CaCuF5 in P-1, No. 2 | AM05 (remark: not the ground state) | N(E) within ~0.4 eV of E_F: 0.526 states/eV per atom | largest local spin magnetic moment μ_spin: 0.001 Bohr magnetons
Cs2F6NaTl in Fm-3m, No. 225, neutral missing Cs atom, calculated in a cell of 40 atoms | DFT-r2SCAN | net spin magnetisation per cell: 1 Bohr magnetons | largest local spin magnetic moment μ_spin: 0.042 Bohr magnetons
RbCo3O6 in C2/m, (010) surface, 4.2 Å film | DFT-PBEsol | work function φ: 5.32 eV
Co2Ga3 in P-3m1, No. 164 | MACE-MPA-0 (machine-learned potential) | single-crystal elastic constant C44: 55.26 GPa | Hill-averaged Poisson ratio: 0.289